compound & space group & case & functional & E$_{form}$ [eV atom⁻¹] & expt. \\
\hline
C$_2$PaSc$_2$ & P-3m1, No. 164 & - & r²SCAN & -0.55 & - \\
GeSn$_2$Sr$_5$ & I4/mmm, No. 139 & - & r²SCAN & -0.45 & - \\
B$_2$CrF$_2$LiO$_4$ & C2/c, No. 15 & - & r2SCAN+U & -2.70 & - \\
SnMoO3 & P21/c & - & r2SCAN+rVV10 & -1.85 & - \\
NaCu2O2 & C2/m & - & r2SCAN+U & -1.06 & - \\
LaRuF7 & Cmmm & - & r2SCAN+rVV10 & -2.97 & - \\
O$_7$Pt$_2$V & Cc, No. 9 & no spin & r2SCAN+rVV10 & -1.22 & - \\
FeInO$_6$Te & P-42$_1$m, No. 113 & - & r²SCAN & -1.48 & - \\
CoKNiTe$_2$ & I-4m2, No. 119 & - & r2SCAN+rVV10 & -0.40 & - \\
theta-aluminium oxide & - & - & r2SCAN+rVV10 & -3.35 & Al2O3 (α (corundum), R-3c): formation enthalpy -1669.8 kJ/mol (298 K) \\
GdI$_5$La$_3$Ru & P1, No. 1 & - & r²SCAN & -1.34 & - \\
AgCu2PO4 & P-1 & - & r2SCAN+rVV10 & -1.34 & - \\